Calculations on the Cᵢ defect in FeSi-type ruthenium monosilicide (P2₁3, no. 198) with DD-RSH-CAM yield a minimum C–Si interatomic distance in charge state +2 of 1.98 Å and a minimum C–Si interatomic distance in charge state 0 of 1.78 Å.